GGA-PBEsol gives TiOsIrAl (#216) a bulk elastic modulus of 261 GPa.
EV93 predicts that CuCNSe (#160) has an average electronic part of the relative permittivity of 4.660, a direction-averaged n(0) of 2.159 and a refractive index difference ne − no of 0.502.
MACE-MPA-0 (machine-learned potential) gives WMoRhRu (Pmmm) a bulk elastic modulus of 300 GPa.
r²SCAN gives MgCdSeTe (Cc) a directionally averaged hole effective mass (harmonic mean) of 0.398 m0.
PET-OMat-S (machine-learned potential) predicts that V7Cr (#139) has an enthalpy of formation of 0.0 eV atom⁻¹.
GGA-PBEsol predicts that MgHgZn2Te4 (#82) has a Debye temperature ΘD from the average sound velocity of 183.3 K.
r²SCAN predicts that Pd3Ag (#65) has a V/N of 15 Å^3/atom.
HSEsol predicts that CdSnSe (P3m1) has an average DOS within approximately ±0.4 eV of the Fermi level of 0.309 states/eV per atom.
GGA-PBEsol predicts that SrHfP2 (#166) has a bulk elastic modulus of 84 GPa.
r²SCAN predicts that K2NiF4-type Ca2SiO4 (I4/mmm) has a lowest zone-center optical phonon frequency (negative if imaginary) of 202.1 cm-1.
r²SCAN gives MoPt3 (#47) an average DOS within approximately ±0.2 eV of the Fermi level of 0.683 states/eV per atom, a Fermi-surface average of vF of 5.614 10⁵ m/s, a direction-averaged Drude plasma frequency of 6.674 eV and a mean ρ0 × λ over crystal directions of 7.255 10⁻¹⁶ Ω m².
vdW-DF-cx gives MgHfPtPd (#216) an average DOS within approximately ±0.2 eV of the Fermi level of 0.539 states/eV per atom and a Fermi-surface average of vF of 6.118 10⁵ m/s.
MACE-MPA-0 (machine-learned potential) predicts that CaNbNO2 (P4mm) has a lowest zone-center optical phonon frequency (negative if imaginary) of 130.9 cm-1.
LAK predicts that Ti2PtSi2 (#71) has a V/N of 15 Å^3/atom.
HSE12 gives BaAu2Ga2 (#139) ([001] axis strained uniaxially by +2.25%) an average DOS within approximately ±0.2 eV of the Fermi level of 0.428 states/eV per atom, an E(ε) − E(0) of 1.320 meV atom⁻¹ and an applied uniaxial stress (σ > 0 for tension) of 0.763 GPa.
HSE predicts that MgZn4S3Te2 (#44) has a calculated band gap of 1.9 eV.
SOGGA11-X gives CdAlGaSe3Te (#1) a calculated band gap of 4.2 eV.
r²SCAN+D3(BJ)-ATM predicts that LaSc2InN (P4/mmm) has an enthalpy of formation of -1.1 eV atom⁻¹.
HSE06+D3(BJ) gives PtPdSe4 (#12) (+1.5% equibiaxial strain in (100)) an average DOS within approximately ±0.2 eV of the Fermi level of 0.220 states/eV per atom, an E(ε) − E(0) of 5.280 meV atom⁻¹ and an avg. in-plane stress (+ = tension) of 2.987 GPa.
LAK predicts that CdNbPt2 (#123) has an average DOS within approximately ±0.2 eV of the Fermi level of 0.410 states/eV per atom.
WC predicts that NbB3 (R-3m) has a V/N of 10 Å^3/atom.
GGA-PBEsol predicts that Cd5HgTe6 (P31m) has a bulk elastic modulus of 41 GPa.
r²SCAN gives lithium tetraselenophosphate (#215) a directionally averaged hole effective mass (harmonic mean) of 1.713 m0.
GGA-PBEsol predicts that BaSnO2 (#59) has a lowest zone-center optical phonon frequency (negative if imaginary) of 39.52 cm-1.